{"formula": "Mn7SnN2", "sg": "P4/mmm", "xc": "r²SCAN", "average Bader charge of Mn [e]": 0.57, "average Bader charge of Sn [e]": -0.72, "average Bader charge of N [e]": -1.65}
{"formula": "Ag3Al7", "sg": "P-1", "xc": "r²SCAN", "Fermi-level density of states [per eV per atom]": 0.31}
{"formula": "B6CrHf2", "sg": "P6/mmm", "xc": "r²SCAN", "product of resistivity and electron mean free path along the least favourable axis [×10⁻¹⁶ Ω m²]": 28.2, "transport spin polarization Pt [%]": -1}
{"formula": "Ni14SiTa", "sg": "P4/mmm", "xc": "r²SCAN", "average Bader charge of Ta [e]": 1.32, "average Bader charge of Ni [e]": -0.12, "average Bader charge of Si [e]": 0.41}
{"formula": "CuMnRuO6", "sg": "C2/c", "xc": "r²SCAN+U", "net magnetization [μB per atom]": 0.00}
{"formula": "BaLiSbSe3", "sg": "Pbam", "xc": "r²SCAN+rVV10", "effective mass of holes in the b direction [m_e]": 1.2, "mh* along a [m_e]": 1.9, "m*h,∥c [m_e]": 36}
{"formula": "O6Pd3Sr", "sg": "Cmmm", "xc": "r²SCAN", "partial DOS of Sr 4d states at EF per eV and Sr atom": 0.006, "partial DOS of Pd 4d states at EF per eV and Pd atom": 0.11, "partial DOS of O 2p states at EF per eV and O atom": 0.058}
{"formula": "GaGe2V5", "sg": "I4/mcm", "xc": "r²SCAN", "slope of ln(magnetic moment) vs. ln(volume)": 5.03, "incompressibility K [GPa]": 140}
{"formula": "ErMgPd", "sg": "P-62m", "xc": "r²SCAN", "ε2 at 0.5 eV excluding the intraband (Drude) term": 109, "ε2 at 0.75 eV excluding the intraband (Drude) term": 66, "ε2 at 1 eV excluding the intraband (Drude) term": 39, "ε2 at 1.25 eV excluding the intraband (Drude) term": 22, "ε2 at 1.5 eV excluding the intraband (Drude) term": 18, "ε2 at 2 eV excluding the intraband (Drude) term": 14}
{"formula": "K3Pb(HF2)F6", "sg": "C2/c", "xc": "r²SCAN", "lead electric field gradient (Vzz) [×10²¹ V/m²]": 4.23, "EFG asymmetry (Pb)": 0.32, "hydrogen electric field gradient (Vzz) [×10²¹ V/m²]": 0.77, "EFG asymmetry (H)": 0.26, "size of the H NMR quadrupolar coupling CQ [MHz]": 0.053, "frequency of the uppermost H NQR line [MHz]": 0.043}
{"formula": "BaGe2In4", "sg": "P4_2/mnm", "xc": "r²SCAN", "partial DOS of Ba 5d states at EF per eV and Ba atom": 0.31, "partial DOS of In 5s states at EF per eV and In atom": 0.12, "partial DOS of In 5p states at EF per eV and In atom": 0.21, "partial DOS of Ge 4s states at EF per eV and Ge atom": 0.092, "partial DOS of Ge 4p states at EF per eV and Ge atom": 0.33}
{"formula": "As2BaRh3", "sg": "C2/m", "xc": "r²SCAN", "average Bader charge of Ba [e]": 1.29, "average Bader charge of Rh [e]": -0.25, "average Bader charge of As [e]": -0.27}
{"formula": "Cs4Se5U", "sg": "I4", "xc": "r²SCAN+rVV10", "distance to the convex hull [meV per atom]": 76, "E_coh per atom [eV atom⁻¹]": 3.61, "D_calc [g cm⁻³]": 4.87, "formation energy E_f calculated with spin–orbit coupling (SOC) [eV atom⁻¹]": -1.371}
{"formula": "InNbTa", "sg": "I4mm", "xc": "r²SCAN", "size of the Nb NMR quadrupolar coupling CQ [MHz]": 16.8, "frequency of the uppermost Nb NQR line [MHz]": 2.80, "indium electric field gradient (Vzz) [×10²¹ V/m²]": -8.17, "EFG asymmetry (In)": 0.00, "size of the In NMR quadrupolar coupling CQ [MHz]": 152, "frequency of the uppermost In NQR line [MHz]": 25.4}
{"formula": "Cl6Li2MnRb", "sg": "P1", "xc": "r²SCAN+U+rVV10", "Mn atomic magnetic moment μ(Mn) [μB]": 3.79}
{"formula": "AlFe2GaRu2Ti2", "sg": "P-4m2", "xc": "r²SCAN", "net magnetization [μB per atom]": 0.00}
{"formula": "ABW-type AlCsO4Si", "xc": "r²SCAN", "shortest Si–O bond length [Å]": 1.61, "shortest Al–O bond length [Å]": 1.73, "shortest Cs–O bond length [Å]": 3.11}
{"formula": "Ti3AuN", "sg": "Pm-3m", "xc": "r²SCAN", "slope of ln(magnetic moment) vs. ln(volume)": 0.68, "incompressibility K [GPa]": 194}
{"formula": "CoGa2Y8", "sg": "C2/m", "xc": "r²SCAN", "occupation n_4d per Y atom": 2.1, "yttrium 4d band centre (filled states only, Fermi level at zero) [eV]": -1.29, "occupation n_3d per Co atom": 7.8, "cobalt 3d band centre (filled states only, Fermi level at zero) [eV]": -1.91, "occupation n_4s per Ga atom": 1.2, "gallium 4s band centre (filled states only, Fermi level at zero) [eV]": -6.33}
{"formula": "MnGa2MoO6", "sg": "C2/c", "xc": "r²SCAN+U", "E(VB) − E(VB−1) in the spin channel of the valence-band maximum [eV]": 0.07}
{"formula": "Na2NpS4Ti", "sg": "P2/m", "xc": "r²SCAN", "calculated energy band gap [eV]": 0.18}
{"formula": "FeH2LiO6P2", "sg": "I-42d", "xc": "r²SCAN+U", "elastic constant C11 [GPa]": 129, "elastic constant C12 [GPa]": 27.6, "elastic constant C13 [GPa]": 20.6, "elastic constant C33 [GPa]": 79.4, "elastic constant C44 [GPa]": 29.8, "elastic constant C66 [GPa]": 10.8}
{"formula": "Co8MnS8", "sg": "Fm-3m", "xc": "r²SCAN", "ε2 at 0.5 eV excluding the intraband (Drude) term": 57, "ε2 at 0.75 eV excluding the intraband (Drude) term": 41, "ε2 at 1 eV excluding the intraband (Drude) term": 30, "ε2 at 1.25 eV excluding the intraband (Drude) term": 27, "ε2 at 1.5 eV excluding the intraband (Drude) term": 23, "ε2 at 2 eV excluding the intraband (Drude) term": 19}
{"formula": "Al7N8Y", "sg": "Cm", "xc": "r²SCAN", "average Bader volume per Y atom [Å³]": 12.8, "average Bader volume per Al atom [Å³]": 4.0, "average Bader volume per N atom [Å³]": 17.5}
{"formula": "TiVW2", "sg": "F-43m", "xc": "r²SCAN", "volume-normalised absorption cross-section of a small spherical particle in water over 400–700 nm [μm²/μm³]": 12, "volume-normalised absorption cross-section of a small spherical particle in water over 700–1350 nm [μm²/μm³]": 5.2}
{"formula": "GaHf5Sn3", "sg": "P6_3/mcm", "xc": "r²SCAN", "occupation n_5d per Hf atom": 3.2, "hafnium 5d band centre (filled states only, Fermi level at zero) [eV]": -1.95, "occupation n_4s per Ga atom": 1.1, "gallium 4s band centre (filled states only, Fermi level at zero) [eV]": -6.80, "occupation n_4p per Ga atom": 2.3, "gallium 4p band centre (filled states only, Fermi level at zero) [eV]": -2.96}
{"formula": "Au10BaSn", "sg": "Pmmm", "xc": "r²SCAN", "occupation n_5p per Ba atom": 6.0, "barium 5p band centre (filled states only, Fermi level at zero) [eV]": -13.74, "occupation n_5d per Au atom": 9.8, "gold 5d band centre (filled states only, Fermi level at zero) [eV]": -4.40, "occupation n_5s per Sn atom": 1.9, "tin 5s band centre (filled states only, Fermi level at zero) [eV]": -6.64}
{"formula": "Ca6FNSn2", "sg": "Fm-3m", "xc": "r²SCAN", "hydrostatic pressure coefficient of the energy gap [meV/GPa]": -27.9, "calculated slope of Eg versus the natural logarithm of volume [eV]": 1.41, "calculated logarithmic volume derivative of the minimum direct bandgap [eV]": 1.41, "incompressibility K [GPa]": 50.4}
{"formula": "Sr3TaAs3O", "sg": "Pnma", "xc": "r²SCAN+rVV10", "effective mass of electrons [m_e]": 0.78}
{"formula": "IrRu4V5", "sg": "P4/mmm", "xc": "r²SCAN", "product of resistivity and electron mean free path along the least favourable axis [×10⁻¹⁶ Ω m²]": 24.2, "transport spin polarization Pt [%]": 8}
{"formula": "CuAl6Si2", "sg": "P-62m", "xc": "r²SCAN", "average Bader volume per Cu atom [Å³]": 26.8, "average Bader volume per Al atom [Å³]": 9.5, "average Bader volume per Si atom [Å³]": 28.1}
{"formula": "Co2P4RuW", "sg": "P-6m2", "xc": "r²SCAN", "cell volume per atom [Å³/atom]": 12.9}